Simulation summary

AgTlSnF₆ (P312, no. 149), neutral Li interstitial, 27-atom simulation cell / r²SCAN / total spin magnetic moment of the cell 1 μB / highest spin magnetic moment among all atomic sites 0.186 μB
Mg2Cd3S3Se2 (Imm2), (100) surface, 4.2 Å film / HISS / computed smallest valence-to-conduction band gap at the same k-point 3.482 eV
Cs₃RbK₂Sb₂ (P3m1, no. 156) / PET-MAD-S 1.6+D3(BJ) (machine-learned potential) / average volume per atom 48.8 Å³/atom
YC(010) surface (C2/m, no. 12), film 3.5 angstroms in thickness / r²SCAN / computed band gap E_g 0.00 eV
ZrVS₄(010) surface (Pc, no. 7), film 6.0 angstroms in thickness / r²SCAN / highest spin magnetic moment among all atomic sites 1.091 μB
Mo₂WPt₆Cu₃ (Cmmm, no. 65) / EAM (force field) / arithmetic mean of the Voigt and Reuss shear moduli 46.19 GPa / isotropic Young's modulus in the Voigt–Reuss–Hill (VRH) scheme 128.4 GPa / highest phonon frequency at q = 0 for the cell used in the calculation 205.1 cm-1 / E_mix (ref. WPt₂Cu and MoPt₂Cu, both P4/mmm) -0.140 meV atom⁻¹ / Poisson's ratio (Voigt–Reuss–Hill average) 0.390 / longitudinal wave speed c_L in a polycrystal 3.928 km/s
La2Ni3IrGe4 (P4mm), neutral Ni vacancy (4-fold site), 30-atom cell / r²SCAN / density of electronic states g(E) within roughly 0.4 eV on either side of the Fermi level 0.599 states/eV per atom
SrNiAl₂(112̄0) surface (R3̄m, no. 166), film 8.3 angstroms in thickness / r²SCAN / WF 3.49 eV
SrLa2 (P-3m1), (10-10) surface, 16.4 Å film / HSE06 / computed band gap E_g 0.00 eV
Mg₃BN₃ (P4/mmm, no. 123), substitutional Co on the B site, 1 in every 8 substituted / r²SCAN / a 3.084 angstrom / unit-cell parameter c 7.892 angstrom / mean distance between the dopant and its 2 nearest neighbours 1.745 angstrom / relative change in volume per atom 0.585 %
BaAgCrTe3 (P21/m) / MACE-MPA-0 (machine-learned potential) (remark: without LO-TO splitting) / ω_max(Γ) 194 cm-1
InGaSb₂(110) surface (Pmc2₁, no. 26), film 11.6 angstroms in thickness / HSE06 / conduction band minimum below the vacuum level 3.76 eV